| Crystal | Space group | Theory | Remark | Elastic constant C11 [GPa] | Elastic constant C12 [GPa] | Elastic constant C13 [GPa] | Elastic constant C33 [GPa] | Elastic constant C44 [GPa] |
|---|---|---|---|---|---|---|---|---|
| radium lanthanum bismuth oxide Ra₂LaBiO₆ | R3̄ | DFT-r2SCAN | doubtful: the cell is unstable against strain in DFT | 89.36 | 179.4 | 80.40 | 165.6 | -8.26 |
| Ta-Pd compound Ta₂Pd | I4/mmm | optB86b-vdW | doubtful: the cell is unstable against strain in DFT | 326.8 | 147.4 | 156.2 | 346.9 | 68.11 |